Within r2SCAN+U shifted to the HSE06 gap, CsCrF4 (P-62m) is found to have a RI (long-wavelength limit) of 1.52, an ε∞ of 2.30, a n at 589 nm of 1.53, a birefringence Δn at long wavelengths of 0.017, an optical birefringence at 589 nm of 0.018 and a Vd of 71.
Within r2SCAN shifted to the HSE06 gap, HgCs3H5 (I4/mcm) is found to have a RI (long-wavelength limit) of 1.80, an ε∞ of 3.25, a n at 589 nm of 1.86, a birefringence Δn at long wavelengths of 0.026, an optical birefringence at 589 nm of 0.031 and a Vd of 19.
Within r2SCAN+rVV10 shifted to the HSE06 gap, BeAsBr (Cmcm) is found to have a RI (long-wavelength limit) of 2.32, an ε∞ of 5.38, a n at 589 nm of 2.43, a birefringence Δn at long wavelengths of 0.326, an optical birefringence at 589 nm of 0.379 and a direct absorption onset at α = 1 μm⁻¹ of 3.75 eV.
PaFrCl6 (R-3m) was studied in r2SCAN+rVV10 shifted to the HSE06 gap, where its RI (long-wavelength limit) equals 1.74, its ε∞ equals 3.04, its n at 589 nm equals 1.78, its birefringence Δn at long wavelengths equals 0.001, its optical birefringence at 589 nm equals 0.001 and its Vd equals 27.
Ti2AlKO6 (C2/c) was studied in r2SCAN shifted to the HSE06 gap, where its RI (long-wavelength limit) equals 1.81, its ε∞ equals 3.28, its n at 589 nm equals 1.85, its birefringence Δn at long wavelengths equals 0.058, its optical birefringence at 589 nm equals 0.064 and its Vd equals 30.
Within r2SCAN shifted to the HSE06 gap with spin–orbit coupling, SrICl (P21/m) is found to have a RI (long-wavelength limit) of 1.81, an ε∞ of 3.28, a n at 589 nm of 1.85, a birefringence Δn at long wavelengths of 0.033, an optical birefringence at 589 nm of 0.040 and a Vd of 29.
Within r2SCAN+U shifted to the HSE06 gap, CeVF6 (C2/m) is found to have a RI (long-wavelength limit) of 1.44, an ε∞ of 2.08, a n at 589 nm of 1.45, a birefringence Δn at long wavelengths of 0.005, an optical birefringence at 589 nm of 0.005 and a Vd of 60.
Within r2SCAN+rVV10 shifted to the HSE06 gap, EuFr2Cl4 (I4/mmm) is found to have a RI (long-wavelength limit) of 1.63, an ε∞ of 2.66, a n at 589 nm of 1.66, a birefringence Δn at long wavelengths of 0.010, an optical birefringence at 589 nm of 0.021 and a direct absorption onset at α = 1 μm⁻¹ of 3.02 eV.
Cs2RbHgF5 (Immm) was studied in r2SCAN shifted to the HSE06 gap, where its RI (long-wavelength limit) equals 1.55, its ε∞ equals 2.39, its n at 589 nm equals 1.56, its birefringence Δn at long wavelengths equals 0.020, its optical birefringence at 589 nm equals 0.024 and its Vd equals 51.
Within r2SCAN shifted to the HSE06 gap, Tl2Ni2NpS4 (C2/m) is found to have a RI (long-wavelength limit) of 3.08, an ε∞ of 9.51, a n at 589 nm of 3.76, a birefringence Δn at long wavelengths of 0.584, an optical birefringence at 589 nm of 0.847 and a direct absorption onset at α = 1 μm⁻¹ of 1.79 eV.
PrSm3S6 (P21/m) was studied in r2SCAN+rVV10 shifted to the HSE06 gap, where its RI (long-wavelength limit) equals 2.52, its ε∞ equals 6.35, its n at 589 nm equals 2.71, its birefringence Δn at long wavelengths equals 0.028, its optical birefringence at 589 nm equals 0.039 and its direct absorption onset at α = 1 μm⁻¹ equals 2.39 eV.
TaMnCoGa (F-43m) was studied in r2SCAN shifted to the HSE06 gap, where its RI (long-wavelength limit) equals 4.77, its ε∞ equals 22.7, its n at 589 nm equals 6.04, its direct absorption onset at α = 1 μm⁻¹ equals 1.42 eV, its calculated offset of the absorption onset above the band gap equals 0.29 eV and its direct absorption onset at α = 10 μm⁻¹ equals 1.72 eV.
Within r2SCAN shifted to the HSE06 gap, VRbO3 (Pbcm) is found to have a RI (long-wavelength limit) of 1.84, an ε∞ of 3.38, a n at 589 nm of 1.88, a birefringence Δn at long wavelengths of 0.142, an optical birefringence at 589 nm of 0.146 and a Vd of 26.
Within r2SCAN+rVV10 shifted to the HSE06 gap, NbI3 (C2/m) is found to have a RI (long-wavelength limit) of 2.74, an ε∞ of 7.52, a n at 589 nm of 2.86, a birefringence Δn at long wavelengths of 0.537, an optical birefringence at 589 nm of 1.751 and a direct absorption onset at α = 1 μm⁻¹ of 1.11 eV.
Within r2SCAN+rVV10 shifted to the HSE06 gap, C24H26N2O2Si2 (P-1) is found to have a RI (long-wavelength limit) of 1.82, an ε∞ of 3.30, a n at 589 nm of 1.93, a birefringence Δn at long wavelengths of 0.518, an optical birefringence at 589 nm of 0.737 and a direct absorption onset at α = 1 μm⁻¹ of 3.36 eV.
Within r2SCAN+rVV10 shifted to the HSE06 gap, HgPbRb2Cl6 (R-3) is found to have a RI (long-wavelength limit) of 1.91, an ε∞ of 3.65, a n at 589 nm of 2.00, a birefringence Δn at long wavelengths of 0.044, an optical birefringence at 589 nm of 0.053 and a Vd of 11.
Within r2SCAN shifted to the HSE06 gap, NbVO5 (P4/nmm) is found to have a RI (long-wavelength limit) of 2.23, an ε∞ of 4.95, a n at 589 nm of 2.32, a birefringence Δn at long wavelengths of 0.049, an optical birefringence at 589 nm of 0.071 and a Vd of 17.
RbGeCl2F (P21/m) was studied in r2SCAN+rVV10 shifted to the HSE06 gap, where its RI (long-wavelength limit) equals 1.67, its ε∞ equals 2.78, its n at 589 nm equals 1.70, its birefringence Δn at long wavelengths equals 0.154, its optical birefringence at 589 nm equals 0.176 and its Vd equals 29.
Within r2SCAN+rVV10 shifted to the HSE06 gap, YAgCs2I6 (Fm-3m) is found to have a RI (long-wavelength limit) of 2.02, an ε∞ of 4.09, a n at 589 nm of 2.11, a Vd of 15, a direct absorption onset at α = 1 μm⁻¹ of 3.91 eV and a calculated offset of the absorption onset above the band gap of 0.23 eV.
PtCuPS2 (Cmc21) was studied in r2SCAN shifted to the HSE06 gap, where its RI (long-wavelength limit) equals 3.88, its ε∞ equals 15.1, its n at 589 nm equals 4.17, its birefringence Δn at long wavelengths equals 0.008, its optical birefringence at 589 nm equals 0.809 and its direct absorption onset at α = 1 μm⁻¹ equals 1.28 eV.
Within r2SCAN+rVV10 shifted to the HSE06 gap, Al2ZnSe4 (Pm) is found to have a RI (long-wavelength limit) of 2.40, an ε∞ of 5.77, a n at 589 nm of 2.53, a birefringence Δn at long wavelengths of 0.083, an optical birefringence at 589 nm of 0.090 and a direct absorption onset at α = 1 μm⁻¹ of 3.22 eV.
Within r2SCAN+rVV10 shifted to the HSE06 gap, C18H20Ag2N4O6S2 (P-1) is found to have a RI (long-wavelength limit) of 1.78, an ε∞ of 3.17, a n at 589 nm of 1.82, a birefringence Δn at long wavelengths of 0.257, an optical birefringence at 589 nm of 0.289 and a Vd of 27.
Within r2SCAN+rVV10 shifted to the HSE06 gap, Ga2Cs4S5 (P-1) is found to have a RI (long-wavelength limit) of 1.99, an ε∞ of 3.94, a n at 589 nm of 2.05, a birefringence Δn at long wavelengths of 0.090, an optical birefringence at 589 nm of 0.103 and a Vd of 21.
Within r2SCAN shifted to the HSE06 gap, Ca3InN3 (P63/m) is found to have a RI (long-wavelength limit) of 2.51, an ε∞ of 6.32, a n at 589 nm of 2.97, a birefringence Δn at long wavelengths of 0.360, an optical birefringence at 589 nm of 0.599 and a direct absorption onset at α = 1 μm⁻¹ of 1.94 eV.
Within r2SCAN shifted to the HSE06 gap, HfSc2Ag2S6 (P-31m) is found to have a RI (long-wavelength limit) of 2.80, an ε∞ of 7.86, a n at 589 nm of 3.24, a birefringence Δn at long wavelengths of 0.027, an optical birefringence at 589 nm of 0.057 and a direct absorption onset at α = 1 μm⁻¹ of 2.32 eV.
C7H13O8N (P1) was studied in r2SCAN+rVV10 shifted to the HSE06 gap, where its RI (long-wavelength limit) equals 1.56, its ε∞ equals 2.45, its n at 589 nm equals 1.58, its birefringence Δn at long wavelengths equals 0.051, its optical birefringence at 589 nm equals 0.053 and its Vd equals 66.
Within r2SCAN shifted to the HSE06 gap, Cu3PuSe3 (R-3) is found to have a RI (long-wavelength limit) of 2.96, an ε∞ of 8.76, a n at 589 nm of 3.61, a birefringence Δn at long wavelengths of 0.078, an optical birefringence at 589 nm of 0.353 and a direct absorption onset at α = 1 μm⁻¹ of 1.80 eV.
PaFr3S4 (Cmmm) was studied in r2SCAN+rVV10 shifted to the HSE06 gap, where its RI (long-wavelength limit) equals 2.10, its ε∞ equals 4.42, its n at 589 nm equals 2.22, its birefringence Δn at long wavelengths equals 0.152, its optical birefringence at 589 nm equals 0.192 and its direct absorption onset at α = 1 μm⁻¹ equals 3.01 eV.
Within r2SCAN shifted to the HSE06 gap, Pu3CrTl2O12 (C2/m) is found to have a RI (long-wavelength limit) of 2.46, an ε∞ of 6.06, a n at 589 nm of 3.08, a birefringence Δn at long wavelengths of 0.164, an optical birefringence at 589 nm of 0.499 and a direct absorption onset at α = 1 μm⁻¹ of 2.05 eV.
Within r2SCAN shifted to the HSE06 gap, GaK4CsO4 (Pbca) is found to have a RI (long-wavelength limit) of 1.71, an ε∞ of 2.91, a n at 589 nm of 1.74, a birefringence Δn at long wavelengths of 0.007, an optical birefringence at 589 nm of 0.010 and a Vd of 28.
Sr3In2P4 (C2/c) was studied in r2SCAN+rVV10 shifted to the HSE06 gap, where its RI (long-wavelength limit) equals 2.88, its ε∞ equals 8.27, its n at 589 nm equals 3.35, its birefringence Δn at long wavelengths equals 0.182, its optical birefringence at 589 nm equals 0.301 and its direct absorption onset at α = 1 μm⁻¹ equals 2.19 eV.
Co2LaRbCl8 (R-3) was studied in r2SCAN+U+rVV10 shifted to the HSE06 gap, where its RI (long-wavelength limit) equals 1.74, its ε∞ equals 3.03, its n at 589 nm equals 1.77, its birefringence Δn at long wavelengths equals 0.026, its optical birefringence at 589 nm equals 0.032 and its Vd equals 36.